First-principles data

Formula, Symmetry, Functional, Result
Na₂BrCl₃, "C2/m, monoclinic", DFT-r2SCAN, mean atomic volume 25.8 Å³/atom
NaLiSiS3, Pna21, r2SCAN+rVV10, density 2.01 g/cm^3; energy above the convex hull of competing phases 32 meV/atom; cohesive energy of the solid 3.97 eV/atom
RbPdAuCl₄, "P-1, triclinic", DFT-r2SCAN, calculated energy band gap 1.51 eV
Ca₂BN₂(N₃), "R-3m, rhombohedral", "PBEsol, on the structure from r2SCAN, of the electrons alone", index of refraction (GGA-PBEsol) 1.855; optical birefringence from the PBEsol functional 0.373
CsUS₃, "P6₃/mmc, hexagonal", r2SCAN+rVV10, elastic shear modulus 5.2 GPa; E 14.2 GPa
gadolinium oxyselenide, "P-3m1, trigonal", DFT-PBE, magnetic moment per atom 0.00 μB per atom
Ba2ScOsO6, I4/mmm, DFT-r2SCAN, calculated energy band gap 1.10 eV
Sr₃BiO₃I₃, "P2₁/m, monoclinic", r2SCAN+rVV10, density 5.14 g/cm^3; energy above the convex hull of competing phases 9 meV/atom; cohesive energy of the solid 4.37 eV/atom
CaCrF₅, "C2/c, monoclinic", DFT-PBE, largest atom-resolved magnetic moment 2.33 μ_B; μ_0M_s 0.00 T; energy gain of the FM state over the most stable alternative spin configuration -2 meV per magnetic atom
Lu₂SnTe₄, "P6₃/mmc, hexagonal", r2SCAN+rVV10, ΔHf -1.07 eV/atom
CsMnAs, "P4/nmm, tetragonal", r2SCAN+rVV10, mean atomic volume 28.2 Å³/atom
NaB2H7, C2, DFT-r2SCAN, mean atomic volume 8.9 Å³/atom
GdU₂O₅F, "P-3m1, trigonal", DFT-r2SCAN, ΔHf -3.81 eV/atom
Ra₂CrWO₆, "P-6m2, hexagonal", r2SCAN+U+rVV10, mean atomic volume 14.1 Å³/atom
Ba2BeWO6, Fm-3m, DFT-r2SCAN, calculated minimum direct energy gap 3.21 eV
Fe₅V₃O₁₂, "R3, rhombohedral", r2SCAN+U, density 5.10 g/cm^3; energy above the convex hull of competing phases 16 meV/atom